rhombohedral Ga₄Zn₅Li (space group R-3m) | PBEsol (remark: doubtful: it relaxed to a cell whose proportions differ from the given one's by over 8%) | formation enthalpy 0.0 eV/atom
tetragonal IrLa₂O₅ (space group I4/m), pressurized to 7.5 GPa | PBEsol | mean density of states in a window of roughly ±0.4 eV centred on EF 0.533 states/eV per atom
monoclinic ordered TiSi₀.₅Ge₀.₅ (space group C2/m), -1% (100) biaxial strain | r2SCAN | maximum distance from Ge to its first-shell neighbors 3.119 Å
rhombohedral VZrHfS₆ (space group R3) | rVV10 | atomic volume 21 Å³/atom